DFT results

Compound	Space group	Case	Method	Remark	Result
MoReS3Te	Pmn21, orthorhombic	-	rVV10	-	density of states within about 0.4 eV of the Fermi energy 0.620 states/eV per atom; polycrystalline shear modulus in the Voigt-Reuss-Hill approximation 27.14 GPa; Young's modulus (Voigt–Reuss–Hill average) 68.61 GPa; ν_VRH 0.264
Y2BiO2	I4/mmm, tetragonal	In_Bi, x_In = 11.1%	r2SCAN+SOC	doubtful	density of states within about 0.4 eV of the Fermi energy 0.171 states/eV per atom
HfPt2O6	P-31m, trigonal	(10-10) surface plane, film thickness 13.5 Å	PBEsol	-	vacuum work function 5.78 eV
PbAl2ZrO6	P-3m1, trigonal	(11-20) surface plane, film thickness 6.9 Å	r2SCAN+rVV10	-	surface energy γ 0.71 J m-2
PtCu3	Pm-3m, cubic	Cr_Pt, 1-in-8 replacement	r2SCAN+rVV10	-	spin polarisation in the vicinity of the Fermi level 6.49 %; net spin magnetic moment per cell 4.599 μ_B; maximum local spin moment 3.605 μ_B
PdWP2	P63/mmc, hexagonal	C_P, 1-in-16 replacement	TM	doubtful: it includes the strain energy of another functional's geometry	substitution energy E_sub 1.95 eV
TiNi2Al5	I4/mmm, tetragonal	-	HSE12s	-	calculated band-gap energy 0.00 eV
CaNi2SiAs	I4mm, tetragonal	(100) surface plane, film thickness 6.0 Å	r2SCAN	-	vacuum work function 3.91 eV
Ge7Si5C2	R3m, rhombohedral	P_Ge (site 7 of 7), x_P = 4.76%	HISS	-	density of states within about 0.4 eV of the Fermi energy 0.077 states/eV per atom
BiSb3S2Te4	Pm, monoclinic	-	HSE06+D3	-	calculated smallest valence-to-conduction band gap at the same k-point 0.661 eV
CoNiSi	Pnma	(110) surface, 8.8 Å film	PBEsol	-	surface energy γ 2.69 J m-2
In4GaTe5	Immm, orthorhombic	-	r2SCAN+SOC	doubtful: it includes the strain energy of another functional's geometry	enthalpy of formation -0.35 eV atom⁻¹